Simulation summary

formula  space group  system  method  remark  result
alpha-quartz SiO2  P3221, No. 154  Ge_Si-V_O pair, charge -1, spin 1/2, about C1 symmetry, nucleus: Si with 4 O at 1.57 to 1.63 Å, 3.27 Å from the atom with the most spin  r2SCAN on HSE06 geometries  a lower, rearranged state exists  Voronoi atomic spin population ρ 0.011 electrons
a 5-layer stack of WSe2 in AbA BcB CaC AcA CbC stacking  -  sites lettered from the bottom, anions in capitals  DFT (LDA)  not checked against measurements  lattice constant set equal to that of the freestanding monolayer 3.252 Å; electrostatic potential offset between vacuum plateaus (top minus bottom) -198.4 mV; out-of-plane 2D polarization (positive upward) -1.757 pC/m
diamond cubic Si  Fd-3m, No. 227  Au_Si-O_i pair, charge 0, spin 1/2, about Cs symmetry, nucleus: Si with 4 Si at 2.35 to 2.36 Å, 2.36 Å from the atom with the most spin, mean of 2 alike  r2SCAN on HSE06 geometries  -  Voronoi atomic spin population ρ 0.038 electrons
NiSi2  Fm-3m  (311) surface, outer planes as cut: Si/Ni/Si/Si at depths of 0.0/0.4/0.8/1.6 Å  r2SCAN+rVV10//rev-vdW-DF2  not checked against measurements  surface formation energy 1.66 J/m2
the reaction Ti(N(CH3)2)2(Cp)* → Ti(N(CH3)2)(Cp)* + N(CH3)2* on Si-terminated C49-TiSi2(021) (axes a < c < b)  -  -  r2SCAN+rVV10//rev-vdW-DF2  the same calculation in rev-vdW-DF2 missed its lab check; the saddle has no imaginary mode on a rigid slab  Ea from the adsorbed reactant 0.21 eV
CC(O)O* dissociation into CO2* and C* on Mo(110)  -  -  harmonic transition-state theory on RPBE//rev-vdW-DF2  -  log10 of the rate constant of the forward reaction in s⁻¹ at 200 °C 5.5; log10 of the rate constant of the forward reaction in s⁻¹ at 300 °C 7.0; log10 of the rate constant of the forward reaction in s⁻¹ at 400 °C 8.1; base-10 logarithm of the per-site reverse rate constant in s⁻¹ at 300 °C and unit coverages 2.8
NH2 adsorbate on a bare β-Si3N4(0001) slab  -  not dissociated, surface concentration 0.67E14 cm-2  RPBE-D3//r2SCAN+rVV10  not checked against measurements; the surface is metastable, as it has a lower form  adsorption energy, defined as E(adsorbate/surface) − E(surface) − E(free adsorbate) -3.20 eV
amorphous In-Ga-Zn oxide (In:Ga:Zn = 4:1:1)  -  In atom (bonded to 6 O; 3.89 Å from the defect) at an O vacancy holding one H (charge -1; as H on metal; the missing O was bonded to 1 In and 2 Ga; nearest metals Zn at 1.7 Å, In at 1.8 Å, In at 2.3 Å, In at 2.4 Å and Ga at 3.5 Å)  DFT-r2SCAN  such values missed their lab check, which had only other elements; a learned potential made the glass; metals trap two of the electrons, and in HSE06 such forms are almost never as stable as charge +1  C_Q (e²qQ/h) of ¹¹⁵In 234 MHz; quadrupolar asymmetry 0.49
rhombohedral InGaZnO4 (R3m) with B substituting for 25% of the Ga (3.1×10²¹ dopants per cm³)  -  crystal with Ga and Zn in separate layers, periodic array of neutral dopants, at the undoped r2SCAN lattice, site symmetry 3m  DFT-r2SCAN  not checked against measurements  c-axis lattice strain upon cell relaxation -0.686 %; lattice strain perpendicular to the c axis upon cell relaxation -0.826 %; doping-induced linear strain coefficient β (ε = βN) -2.54 Å^3; calculated lattice-strain contribution to the doping-induced band gap change 0.088 eV
dissociative ionization of gas-phase WBr6 by electron impact to give WBr5⁺ + Br + 2e⁻  -  -  r2SCAN-D4//ωB97X-D3(BJ)  not checked against measurements  thermodynamic threshold energy at 0 K 9.72 eV
amorphous InGaZnO4 of low density (5.53 g/cm³)  -  O atom (bonded to 1 In, 1 Ga and 2 Zn; 3.02 Å from the defect) at interstitial H (charge -1; as H on metal; nearest metals Zn at 1.6 Å, Zn at 1.7 Å, Zn at 2.5 Å, Zn at 2.9 Å and Zn at 3.1 Å)  LAK on r2SCAN geometries  such values missed their lab check; a learned potential made the glass; usually not the lowest form at this charge; includes a lasting rearrangement of the glass  ¹⁷O quadrupolar coupling constant C_Q 1.62 MHz
amorphous gallium-zinc oxide (1:2 Ga:Zn)  -  Ga atom (bonded to 4 O; 3.17 Å from the defect) at interstitial H (charge +1; as a hydroxyl; nearest metals Ga at 2.4 Å, Zn at 2.4 Å, Zn at 2.4 Å, Zn at 2.7 Å and Zn at 2.9 Å)  DFT-r2SCAN  such values missed their lab check; a learned potential made the glass; includes a lasting rearrangement of the glass  NQCC C_Q for Ga-71 25.6 MHz; quadrupolar asymmetry 0.74